According to r2SCAN+rVV10+SOC, a neutral gold vacancy (V_Au) (next to 6 Au and 6 Pt) in Pt4Au5 in I4/mmm (27-atom simulation cell, Pt-rich chemical potentials) (remark: doubtful: it includes the strain energy of another functional's geometry) has a defect formation enthalpy ΔHf of 1.38 eV.
According to DFT-PBEsol, a neutral Pt vacancy (8-fold site) in Ca2ZrPt3Ge4 in P-4m2 (30-atom cell, from the pure elements) has a defect formation enthalpy ΔHf of 2.76 eV.
At the r2SCAN+D3(BJ) level, neutral bismuth on the tellurium site (Bi_Te) (site 4 of 4) in BiTe2 in C2/m (36-atom simulation cell, Te-rich chemical potentials) shows a defect formation enthalpy ΔHf of 1.15 eV.
At the DFT-HSE06 level, a neutral Fe-on-Si antisite in Zr6FeSi2 in P31m (27-atom cell, from the pure elements) (remark: doubtful: it includes the strain energy of another functional's geometry) shows a defect formation enthalpy ΔHf of 3.47 eV.
At the BLYP level, a neutral Ba vacancy in Ba2Se3 in Cmc21 (30-atom cell, Se-rich) (remark: doubtful: it includes the strain energy of another functional's geometry) shows a defect formation enthalpy ΔHf of 0.31 eV.
At the DFT-HSE06 level, neutral yttrium on the aluminum site (Y_Al) in Y2ZnAl in P4/mmm (32-atom supercell, elemental reference states) (remark: doubtful: it includes the strain energy of another functional's geometry) shows a defect formation enthalpy ΔHf of 2.24 eV.
According to PET-OMat-S (machine-learned potential), a neutral zinc vacancy (V_Zn) (next to 8 Hf, 2 Mn and 4 Zn) in Hf6MnZn5 in Immm (24-atom supercell, elemental reference states) has a defect formation enthalpy ΔHf of 1.52 eV.
According to rev-vdW-DF2, a neutral arsenic vacancy (V_As) (site 1 of 2) in TaNb3As2P2 in C2 (32-atom supercell, elemental reference states) (remark: doubtful: it includes the strain energy of another functional's geometry) has a defect formation enthalpy ΔHf of 3.93 eV.
At the MACE-MPA-0 (machine-learned potential) level, a neutral Ni vacancy (site 2 of 4) in V2Ni9Ge in P4/mmm (48-atom cell, from the pure elements) shows a defect formation enthalpy ΔHf of 1.99 eV.
According to DFT-PBEsol, a neutral Hg vacancy in Cu2HgO4 in I41/amd (28-atom cell, from the pure elements) has a defect formation enthalpy ΔHf of 2.92 eV.
According to DFT-r2SCAN, a neutral Ir vacancy in Y3Ir2Pd in Cmmm (24-atom cell, from the pure elements) has a defect formation enthalpy ΔHf of 1.36 eV.
At the mBEEF level, a neutral tellurium vacancy (V_Te) (site 2 of 2) in Cd2SeTe in Cm (32-atom supercell, elemental reference states) (remark: doubtful: it includes the strain energy of another functional's geometry) shows a defect formation enthalpy ΔHf of 2.34 eV.
According to DFT-HSE06, neutral zinc on the tellurium site (Zn_Te) in Cd3ZnS3Te in P3m1 (32-atom supercell, elemental reference states) has a defect formation enthalpy ΔHf of 2.55 eV.
According to r2SCAN+rVV10, a neutral fluorine interstitial (F_i) in zinc-blende ZnPo (32-atom simulation cell, Zn-rich chemical potentials) has a defect formation enthalpy ΔHf of -2.30 eV.
According to r2SCAN-L, neutral lanthanum on the scandium site (La_Sc) in La2Sc2Ge2N in I4/mmm (35-atom supercell, elemental reference states) (remark: doubtful: it includes the strain energy of another functional's geometry) has a defect formation enthalpy ΔHf of 1.63 eV.
At the DFT-r2SCAN level, a neutral gallium vacancy (V_Ga) (site 2 of 3) in In2Ga5As2Sb5 in Imm2 (28-atom supercell, elemental reference states) (remark: doubtful) shows a defect formation enthalpy ΔHf of 2.88 eV.
At the r2SCAN+rVV10 level, neutral magnesium on the gallium site (Mg_Ga) (site 1 of 2) in MgZrGa6 in P4/mmm (32-atom supercell, elemental reference states) shows a defect formation enthalpy ΔHf of 0.01 eV.
At the DFT-r2SCAN level, a neutral Ni vacancy in Pd2NiSe4 in Imma (28-atom cell, from the pure elements) shows a defect formation enthalpy ΔHf of 2.07 eV.
According to DFT-r2SCAN, a neutral hydrogen interstitial (H_i) in Sn3GeSi10 in Cm (42-atom supercell, elemental reference states) has a defect formation enthalpy ΔHf of 0.87 eV.
At the DFT (LDA) level, a neutral fluorine interstitial (F_i) in MgZn2Te3 in I-4m2 (30-atom supercell, elemental reference states) (remark: doubtful: it includes the strain energy of another functional's geometry) shows a defect formation enthalpy ΔHf of -3.14 eV.
According to TM, a neutral O interstitial in PdNb2S2Se4 in C2/m (27-atom cell, from the pure elements) (remark: doubtful: it includes the strain energy of another functional's geometry) has a defect formation enthalpy ΔHf of -0.46 eV.
According to DFT-r2SCAN, a neutral Bi-on-Ti antisite in CuTi2Bi3 in P-4m2 (24-atom cell, from the pure elements) has a defect formation enthalpy ΔHf of 1.65 eV.
According to r2SCAN+D4, a neutral cadmium self-interstitial (Cd_i) in Li2Cd2PSb in R3m (24-atom supercell, elemental reference states) (remark: doubtful: it includes the strain energy of another functional's geometry) has a defect formation enthalpy ΔHf of 2.12 eV.
At the DFT-PBEsol level, a neutral phosphorus self-interstitial (P_i) in La2Pd5P2 in P4/mmm (36-atom supercell, elemental reference states) shows a defect formation enthalpy ΔHf of 0.63 eV.
At the DFT-PBEsol level, neutral tungsten on the rhodium site (W_Rh) (site 2 of 3) in WRh3 in C2/m (32-atom simulation cell, Rh-rich chemical potentials) shows a defect formation enthalpy ΔHf of 1.79 eV.
At the DFT-PBEsol level, a neutral magnesium vacancy (V_Mg) (site 2 of 2) in Mg2Cd4ZnSe7 in R3m (42-atom supercell, elemental reference states) (remark: doubtful) shows a defect formation enthalpy ΔHf of 4.89 eV.
According to DFT-PBEsol, neutral palladium on the antimony site (Pd_Sb) in Pd2SbTe3 in P-3 (36-atom supercell, elemental reference states) has a defect formation enthalpy ΔHf of 0.64 eV.
According to r2SCAN+D3(BJ), a neutral As vacancy in CaAsN in P21/m (48-atom cell, from the pure elements) has a defect formation enthalpy ΔHf of 3.25 eV.
According to r2SCAN+SOC, neutral lanthanum on the magnesium site (La_Mg) in MgLaPt4Al2 in R-3m (32-atom supercell, elemental reference states) has a defect formation enthalpy ΔHf of 2.55 eV.
At the DFT-HSE06 level, a neutral scandium vacancy (V_Sc) (next to 2 S and 4 Se) in Sc5Se4S in I4/m (30-atom supercell, elemental reference states) (remark: doubtful: it includes the strain energy of another functional's geometry) shows a defect formation enthalpy ΔHf of 0.72 eV.
According to DFT-r2SCAN, a neutral V vacancy (next to 6 Mo, 4 Nb and 4 V) in Nb2V5Mo5 in C2/m (36-atom cell, from the pure elements) has a defect formation enthalpy ΔHf of 4.04 eV.
At the DFT-PBEsol level, a neutral Zn vacancy in La2RuZn3 in R-3m (24-atom cell, from the pure elements) shows a defect formation enthalpy ΔHf of 1.45 eV.